Calculated properties

When the (100) surface of Ag6ZnIn2 (space group P42/mnm) is calculated with DFT-r2SCAN, the surface energy is 0.89 J/m2.

We ran r2SCAN+rVV10 on NdBiAl2O6(01-12) (space group R3) (remark: may be polar) and found that its surface energy is 1.68 J/m2.

When the (10-11) surface of Sr2Mg2Cd15 (space group R-3m) is calculated with DFT-r2SCAN, the surface energy is 0.68 J/m2.

We ran DFT-r2SCAN on Cu2ZnSiTeSe3(010) (space group P1) and found that its surface energy is 0.38 J/m2.

We ran r2SCAN+rVV10 on TlBS2(10-14) (space group R-3m) and found that its surface energy is 0.32 J/m2.

We ran DFT-r2SCAN on the (0001) surface of Mn4Fe2Ga3 (space group P-3m1) and found that its surface energy is 1.44 J/m2.

We ran DFT-r2SCAN on Zr2P(10-10) (space group P-62m) and found that its surface energy is 1.51 J/m2.

When Na2MgTe2(010) (space group Ibam) is calculated with r2SCAN+rVV10, the surface energy is 0.28 J/m2.

When Ag2SiSeS2(100) (space group Cmc21) is calculated with r2SCAN+rVV10, the surface energy is 0.29 J/m2.

When B20 RuGe(100) is calculated with DFT-PBEsol, the surface energy is 1.91 J/m2.

When the (10-11) surface of ThFe4Co (space group P-6m2) is calculated with DFT-r2SCAN, the surface energy is 2.06 J/m2.

When Sc2CoIn8(113) (space group P4/mmm) (nonmagnetic calculation) is calculated with DFT-r2SCAN, the surface energy is 0.76 J/m2.

When PbY2Te4(001) (space group Pnma) is calculated with DFT-r2SCAN, the surface energy is 0.24 J/m2.

We ran DFT-r2SCAN on UIr2Ge2(112) (space group P4/nmm) and found that its surface energy is 1.35 J/m2.

We ran r2SCAN+U on sillenite Bi25FeO40(100) (space group P23) and found that its surface energy is 0.58 J/m2.

When the (20-1) surface of Zn3Al2Te6 (space group C2) is calculated with r2SCAN+rVV10, the surface energy is 0.44 J/m2.

When K3AuS2(10-10) (space group R-3c) is calculated with DFT-r2SCAN, the surface energy is 0.36 J/m2.

We ran DFT-r2SCAN on Hf2Hg(001) (space group I4/mmm) and found that its surface energy is 1.52 J/m2.

We ran r2SCAN+U on AgNiF5(010) (space group C2/c) and found that its surface energy is 0.46 J/m2.

We ran DFT-r2SCAN on La2IrAu(10-1) (space group P21/m) and found that its surface energy is 0.86 J/m2.

When BaYCuSe3(011) (space group Cmcm) is calculated with DFT-r2SCAN, the surface energy is 0.50 J/m2.

When Ta5V(010) (space group Cmmm) is calculated with DFT-r2SCAN, the surface energy is 2.58 J/m2.

We ran DFT-r2SCAN on Li5Mg2Ag5(310) (space group C2/m) and found that its surface energy is 0.77 J/m2.

When La2BC(20-1) (space group C2/m) is calculated with DFT-r2SCAN, the surface energy is 0.45 J/m2.